Q: What does GGA-PBE give for YInGeSiO7 (space group P1)?
A: The d_max from Ge to its first coordination shell is 1.774 Å.

Task: estimate the SevenNet-0 (machine-learned potential) result for InGa₄Al₃N₈ (space group No. 8) (remark: without LO-TO splitting).
Answer: maximum zone-center phonon frequency (no LO-TO splitting) 720 cm⁻¹

Q: What does r2SCAN meta-GGA give for Pt4V2Nb2O13 (space group Imm2)?
A: The net magnetization is 0.09 Bohr magnetons per atom.

Q: What does revTPSS give for CdMnTe₂ (space group No. 47) (+1.2% shear deformation between [010] and [100])?
A: The maximum atom-resolved spin moment is 4.151 μ_B.